DFT results

r²SCAN run on BaAgCrSe3 (P2_1/m) finished: hole mass (along b) = 0.30 m_e, hole mass (at 9° from the normal to the bc plane) = 1.7 m_e, hole mass (at 9° from c) = 5.7 m_e
r2SCAN+U run on VP4O12 (P2_1) finished: hole mass (along a) = 2.1 m_e, hole mass (along b) = 10 m_e
r2SCAN+U run on CaNi2Fe(PO4)3 (Imma) finished: hole mass (along a) = 2.6 m_e, hole mass (along c) = 9.1 m_e, hole mass (along b) = 12 m_e
r²SCAN run on Ca3PdP2 (Pnma) finished: hole mass (along b) = 0.20 m_e, hole mass (along a) = 2.8 m_e, hole mass (along c) = 11 m_e
r²SCAN run on SrMo2O4(PO4)2 (P2_1/c) finished: hole mass (at 2° from a) = 6.3 m_e, hole mass (at 2° from the normal to the ab plane) = 32 m_e, hole mass (along b) = 35 m_e
r2SCAN+rVV10 run on Cs3Sn2I2Br5 (I4/mmm) finished: hole mass (in the ab plane) = 0.11 m_e
r2SCAN+U+rVV10 run on CeFe2Br8 (C2/m) finished: hole mass (at 25° from c) = 10 m_e, hole mass (along b) = 31 m_e, hole mass (along [101]) = 44 m_e
r²SCAN run on Cs2RbSmF6 (P2_1/c) finished: hole mass (along b) = 13 m_e, hole mass (along a) = 14 m_e, hole mass (normal to the ab plane) = 18 m_e